compound, space group, theory, remark, total magnetic moment per atom [μB/atom]
orthorhombic Be1 N3 P1 Zn1, "Pna2_1, orthorhombic", r2SCAN, -, 0.00
tetragonal Al2 Fe1 Ru3 Ta2, "P-4m2, tetragonal", r2SCAN, -, 0.00
monoclinic Ca4 I12 K1 Na1 Rb2, "C2/m, monoclinic", r²SCAN+rVV10, -, 0.00
tetragonal Co1 Fe1 Pt2, "I4/mmm, tetragonal", r2SCAN, -, 1.50
tetragonal Be7 Ca1 Cu16 Ge8 Te32, "P-4, tetragonal", HSEsol, -, 0.00
cubic C3 Ca2, "I-43d, cubic", r2SCAN, -, 0.00
cubic Dy2 O3, "Ia-3, cubic", SCAN, 4f moments left out, 0.00
monoclinic Li1 Na1 S3 Te1, "P2_1/c, monoclinic", r2SCAN, -, 0.00
orthorhombic Al8 Ca1 Fe2 Si2, "Cmcm, orthorhombic", r2SCAN, -, 0.00
orthorhombic B1 C7 Cs3, "C222_1, orthorhombic", r²SCAN+rVV10, -, 0.00
Na2AlWO5F, Imma, r2SCAN, -, 0.00
orthorhombic Co2 N1 Ni1, "C222_1, orthorhombic", r2SCAN, -, 0.00